| compound | space group | theory | frequency of the highest polar LO mode [1/cm] |
|---|---|---|---|
| caesium hexachlorogermanate | Fm-3m | r2SCAN and r2SCAN+rVV10 | 323 |
| Cu2InAlSeS3 | P1 | r²SCAN | 447 |
| ZnSnP2O7 | P-1 | r²SCAN | 1229 |
| LiSbS2 | C2/c | r²SCAN | 337 |
| Ba9Ge4O | I4/m | r²SCAN | 238 |
| (NH4)2SrFe(CN)6 | P2_1/c | r2SCAN and r2SCAN+rVV10 | 3377 |
| Hg2CdS3 | Cc | r2SCAN and r2SCAN+rVV10 | 296 |
| CaSc2Te4 | P2/m | r2SCAN and r2SCAN+rVV10 | 265 |
| BaSr2AlO4F | I4/mcm | r²SCAN | 796 |
| Nb2Pt3S8 | Pbam | r²SCAN | 405 |
| Lu2MoO6 | I-42m | r²SCAN | 987 |
| ordered Sr0.8Ca0.2O | I4/m | r²SCAN | 493 |
| BaCo2V2O8 | I41/acd | r2SCAN+U and HSE06 | 904 |
| Ni2FeTaO6 | R3 | r2SCAN+U and HSE06 | 790 |
| AgBiF4 | P4/mmm | r²SCAN | 369 |
| ordered Cs0.75Na0.25Pb | Cmcm | r²SCAN | 191 |